SiOCH, modeled as methylated amorphous SiO2 with 2.8 Si-CH3 and 1.4 OH per nm², reaction O-H* + Ru(EtCp)(NC4H4) → O-Ru(EtCp)* + pyrrole (Ru(EtCp)(NC4H4) = (ethylcyclopentadienyl)(pyrrolyl)ruthenium), A = 1.45 nm² per cell by rev-vdW-DF2//r2SCAN+rVV10 (remark: r2SCAN+rVV10 missed its lab check on barriers; one patch of a glass that a learned potential made; the slab may have a lower form) -> activation energy E_a referenced to the adsorbed state 1.17 eV, apparent barrier (transition state vs. separated reactants) 0.16 eV
β-Si3N4(0001) surface with OH and NH densities of 6.0 and 6.0 nm⁻², respectively, reaction O-H* + Mo(MeCp)(CO)2(NO) → O-Mo(CO)2(NO)* + MeCpH (Mo(MeCp)(CO)2(NO) = dicarbonyl(methylcyclopentadienyl)(nitrosyl)molybdenum), A = 1.50 nm² per cell by HSE06-D3(BJ)//r2SCAN+rVV10 (remark: r2SCAN+rVV10 missed its lab check on barriers; a higher saddle may lie on the way; an unconfirmed saddle; the slab has a lower form) -> activation energy E_a referenced to the adsorbed state 1.60 eV, apparent barrier (transition state vs. separated reactants) 0.77 eV
clean Ru(0001) surface, reaction [C2F3O2]* + Hf(NMe2)4 → NMe2* + [C2F3O2]Hf(NMe2)3* (Hf(NMe2)4 = tetrakis(dimethylamido)hafnium) at a full inhibitor layer of CF3COOH (bound by CF3COOH → C2O2F3* + ½ H2; 6.3 per nm²), A = 1.57 nm² per cell by optB88-vdW//r2SCAN+rVV10 (remark: not checked against measurements; from a constrained structure, not a true saddle; its electronic state is in doubt; the adsorbed precursor is ionized, so this holds only at about one per cell) -> activation energy E_a referenced to the adsorbed state 6.44 eV
Si(111) whose top-layer Si atoms each carry one H, etch step Cl2(g) → Cl (on a further Si) + Cl (on a further Si), with the surface's Si-Si and Si-Si parted (the first reaction of Cl2 near the Si-Si back bond of (*Si)SiCl3; once the site has reacted with 2 HCl), surface area of 1.15 nm² per cell by RPBE//r2SCAN+rVV10 (remark: r2SCAN+rVV10 missed its lab check on barriers; another bond may react more easily) -> activation energy E_a, referenced to the adsorbed state 0.95 eV, energy of the transition state relative to the isolated reactants 1.10 eV, E_b,rev 1.12 eV, overall activation barrier (maximum energy increase from any state to a subsequent one) 1.10 eV
bare (10-10)-oriented GaN substrate, etch step *NH2 + *NH → *N + NH3(g) (NH3 forming from NH2 and a neighbouring NH; once the site has reacted with 3 HCl), simulation cell of 0.99 nm² by r2SCAN+rVV10 (remark: not checked against measurements; the initial surface may have a lower form) -> kinetic barrier 3.23 eV, E_a,rev (from adsorbed products) 0.62 eV
H-passivated Ge(100)-(2×1), each dimer atom bonded to one H, reaction Ge-H* + SiH3(NiPr2) → Ge-SiH3* + HNiPr2 (ligand exchange on a hydrogen-ended surface), A = 1.28 nm² per surface cell by rev-vdW-DF2//r2SCAN+rVV10 (remark: not checked against measurements) -> E_a (relative to the adsorbed state) 0.46 eV, apparent activation energy (TS relative to the separated reactants) 0.04 eV, E_a,rev (from adsorbed products) 0.44 eV, E_a,overall incl. desorption (largest energy increase from any state to a later one) 0.46 eV
chlorine-covered silicon (001)-2×1 surface with its in-plane lattice parameter changed by +3.0%, reaction Ge (second layer) + Si (top layer) → Ge (top layer) + Si (second layer) (direct exchange between the top two layers; the two bonded atoms swap places directly, with no adatom or vacancy to help), A = 2.51 nm² per surface cell by RPBE//r2SCAN+rVV10 (remark: not checked against measurements) -> forward reaction barrier, E_a,fwd 3.26 eV, energy barrier of the reverse step 2.97 eV
a-Al2O3 with a surface OH coverage of 7.2 per nm², reaction C4H10O3P* + H* → BuPO3H2 at a full inhibitor layer of butylphosphonic acid (bound by BuPO3H2 + OH* → PC4H10O3* + H2O; 5.4 per nm²), A = 1.11 nm² per cell by optB88-vdW//r2SCAN+rVV10 (remark: r2SCAN+rVV10 missed its lab check on layers' densities and losses; a higher saddle may lie on the way; one patch of a glass that a learned potential made; the slab has a lower form) -> activation energy (E_act) 1.08 eV